Crystal & Symmetry & Case & Functional & Result \\
\hline
Ti$_2$W$_2$CN & I-4m2 & (100) surface plane, film thickness 8.4 Å & r2SCAN & mean nearest-neighbour distance 2.046 Å; geometric slab thickness excluding atomic radii 6.810 Å; shortest interatomic distance d$_{min}$ 1.967 Å \\
RbTlS & P3m1 & (11-20) surface plane, film thickness 6.4 Å & HSE06 & mean nearest-neighbour distance 2.858 Å; geometric slab thickness excluding atomic radii 4.773 Å; shortest interatomic distance d$_{min}$ 2.624 Å \\
VSnPtSe6 & Cm & sheet, 2 layers & r²SCAN+D3(BJ) & mean nearest-neighbour distance 2.532 Å; vertical height h between the lowest and highest atoms 9.107 Å; average interlayer spacing 5.966 Å \\
HfMo2N3 & P6322 & (10-10) surface, 8.7 Å film & r2SCAN & mean nearest-neighbour distance 2.108 Å; geometric slab thickness excluding atomic radii 7.310 Å; shortest interatomic distance d$_{min}$ 2.028 Å \\
Co$_2$CuAl$_3$ & P4/mmm & (110) surface plane, film thickness 8.0 Å & r2SCAN & mean nearest-neighbour distance 2.426 Å; geometric slab thickness excluding atomic radii 6.162 Å; shortest interatomic distance d$_{min}$ 2.358 Å \\
CsO$_3$ & P2$_1$/c & (010) surface plane, film thickness 9.0 Å & PBEsol & mean nearest-neighbour distance 1.758 Å; geometric slab thickness excluding atomic radii 7.089 Å; shortest interatomic distance d$_{min}$ 1.317 Å \\
TiCuSb & I4/mmm & (001) surface plane, film thickness 13.4 Å & r2SCAN & mean nearest-neighbour distance 2.726 Å; geometric slab thickness excluding atomic radii 11.04 Å; shortest interatomic distance d$_{min}$ 2.703 Å \\
In$_2$Te & Cmcm & (010) surface plane, film thickness 6.5 Å & r2SCAN & mean nearest-neighbour distance 2.984 Å; geometric slab thickness excluding atomic radii 4.813 Å; shortest interatomic distance d$_{min}$ 2.908 Å \\